With PBE, we obtain for the (11-20) surface of TiNbN2 (space group P-6m2) (7.3 Å film) a workfunction of 4.0 eV.
With LDA, we obtain for a sheet of ZrSnTe4 (space group P2/m) (2 layers) a workfunction of 5.4 eV.
With PBEsol, we obtain for a (100) slab of ordered Ta₀.₅Nb₀.₅ (slab thickness ca. 10 Å, Miller indices {100} referred to the underlying cubic lattice) a workfunction of 3.7 eV.
With PBEsol+D3(BJ), we obtain for a (110)-oriented surface of gallium(III) antimonide (space group P4/mmm) (8.7 Å thick layer) a workfunction of 4.5 eV. Experimentally, GaSb (F-43m) has a work function of 4.55 eV (single crystal, (110) face, p-type).